Calculated properties

Task: estimate the vdW-DF-cx result for the CaMg3Zn (001) surface (P2_1/m, monoclinic) (d_slab = 7.8 Å) (remark: doubtful).
Answer: density of states within about 0.2 eV of the Fermi level 0.546 states/eV per atom

Task: estimate the SevenNet-0 (machine-learned potential) result for K4ThO4 (C2/m).
Answer: shear modulus (Hill average) 16.81 GPa, Young's modulus (Hill average) 42.20 GPa, Poisson's ratio (Hill average) 0.255, longitudinal speed of sound in a polycrystal 3.663 km/s, transverse speed of sound in a polycrystal 2.100 km/s and elastic Debye temperature 248.3 K

Task: estimate the DFT (LDA) result for PdNi2 (P-3m1, trigonal).
Answer: net moment 0.5 μB per atom

Task: estimate the DFT (r2SCAN) result for La2YBiTe2 (C2, monoclinic).
Answer: bulk modulus 57 GPa

Task: estimate the MEAM (force field) result for the PtNi3 (10-10) surface (R-3m, rhombohedral) (d_slab = 5.3 Å).
Answer: surface energy 1.7 J/m²

Q: What does DFT (r2SCAN) give for Zn replacing In (Zn_In) in Sc4InC2S (P-6m2, hexagonal) (1-in-4 replacement)?
A: The substitution energy is 1.1 eV.

Q: What does r²SCAN+rVV10 give for the Ta5Nb2Co6 (10-11) surface (R-3m, rhombohedral) (d_slab = 4.2 Å)?
A: The density of states within about 0.2 eV of the Fermi level is 0.958 states/eV per atom, the spin polarisation near the Fermi level is -11.98 % and the largest spin moment on one atom is 1.340 μB.

Task: estimate the hybrid DFT (HSE06) result for Sc2AgGa (P4/mmm).
Answer: density of states within about 0.2 eV of the Fermi level 0.442 states/eV per atom and mean Fermi velocity 5.220 10⁵ m/s

Q: What does DFT (r2SCAN) give for a neutral Zn-site vacancy (V_Zn) in Co3Zn (P-6m2, hexagonal) (36 atoms per supercell)?
A: The density of states within about 0.4 eV of the Fermi level is 0.805 states/eV per atom, the spin polarisation near the Fermi level is -60.68 % and the largest spin moment on one atom is 1.939 μB.

Q: What does DFT-PBEsol give for Ni7Zn3 (C2/m, monoclinic)?
A: The density of states within about 0.2 eV of the Fermi level is 0.960 states/eV per atom, the spin polarisation near the Fermi level is -33.06 %, the shear modulus (Hill average) is 76.61 GPa, the Young's modulus (Hill average) is 203.1 GPa, the largest spin moment on one atom is 0.311 μB and the Poisson's ratio (Hill average) is 0.326.

Task: estimate the DFT (r2SCAN) result for the Fe5Ir (110) surface (P4/mmm, tetragonal) (d_slab = 7.9 Å).
Answer: surface energy 2.6 J/m²

Q: What does BEEF-vdW give for PbCdSnTe3 (Imm2, orthorhombic) (remark: doubtful: it includes the strain energy of another functional's geometry)?
A: The energy of formation is -0.3 eV per atom.

Task: estimate the r²SCAN+D3(BJ)+SOC result for HfNb2Sn (P2_1/m, monoclinic) (remark: doubtful: it includes the strain energy of another functional's geometry).
Answer: energy of formation -0.2 eV per atom

Task: estimate the r²SCAN+rVV10 result for the Y3Pt2Ni (101) surface (P4/mmm, tetragonal) (d_slab = 13.0 Å).
Answer: surface energy 1.7 J/m²

Task: estimate the PBEsol+DMFT result for double perovskite Ca2NiWO6.
Answer: largest lasting moment of a d shell in the paramagnet 1.852 μB and largest instantaneous moment of a d shell 1.898 μB

Task: estimate the DFT (r2SCAN) result for the FeAuSb4 (110) surface (P2/m, monoclinic) (d_slab = 9.4 Å).
Answer: work function 4.6 eV

Q: What does vdW-DF2 give for Co7Al11Ge (P1) (middle pair)?
A: The density of states within about 0.4 eV of the Fermi level is 0.518 states/eV per atom.

Task: estimate the rVV10 result for a 2D form of MnTa2F12 (P-1, triclinic) (2 monolayers).
Answer: ionization potential 7.1 eV

Q: What does SG4 give for Nb replacing Mo (Nb_Mo) (site 3 of 4) in TaMo3 (P-1, triclinic) (1-in-24 replacement)?
A: The density of states within about 0.4 eV of the Fermi level is 0.504 states/eV per atom.

Task: estimate the DFT-PBEsol result for Cu2CdGeSSe3 (Cm, monoclinic).
Answer: volume 22 Å³ per atom

Task: estimate the rVV10 result for a 2D form of CoC4N2H4Cl2 (Cmmm, orthorhombic) (2 monolayers).
Answer: net moment 0.1 μB per atom

Task: estimate the r²SCAN+D4+SOC result for ordered Cd0.8Zn0.2S (R3m, rhombohedral) (remark: doubtful: it includes the strain energy of another functional's geometry).
Answer: energy of formation -0.9 eV per atom

Q: What does DFT (r2SCAN) give for a neutral Au-on-Cs antisite defect (Au_Cs) (site 1 of 3) in Cs3RbAu2P2 (Pm, monoclinic) (32 atoms per supercell)?
A: The calculated widest gap near the Fermi level is 0.977 eV and the calculated gap between filled and empty levels is 0.977 eV.

Task: estimate the hybrid DFT (HSE06) result for Au substituting for Pt (site 1 of 2) in D024 TiPt3 (P63/mmc) (1 in 24).
Answer: density of states within about 0.4 eV of the Fermi level 0.268 states/eV per atom